cubic MnSb3 (Im-3, No. 204), j: 0.2, double counting: fixed, bands: r2scan, kelvin: 600 by r2SCAN+DMFT at 600 K with J = 0.2 eV and a fixed double counting, paramagnetic, with an assumed rate for phonons => paramagnet's resistivity at 600 K by DMFT 342 μΩ cm, paramagnet's Seebeck coefficient at 600 K by DMFT 25.4 μV/K
hexagonal GeMn3Ti2 (P63/mmc, No. 194), j: 1.25, double counting: fixed, bands: r2scan, kelvin: 600 by r2SCAN+DMFT at 600 K with J = 1.25 eV and a fixed double counting, paramagnetic, with an assumed rate for phonons => paramagnet's resistivity at 600 K by DMFT 173 μΩ cm, paramagnet's Seebeck coefficient at 600 K by DMFT 2 μV/K